DFT results

Within WC, ordered Cs$_3$PSe$_{2.5}$S$_{0.5}$ (Cm, monoclinic) (remark: doubtful: it includes the strain energy of another functional's geometry) is found to have an energy of mixing from Cs3PS3 and Cs3PSe3 in the R3m structure of 1.323 meV/atom.